Simulation summary

Calculations on Ga8Te2Se3S3 in Cm with r2SCAN+D3(BJ) yield an average of the 4 shortest interatomic distances from the Ga site of 2.455 Å.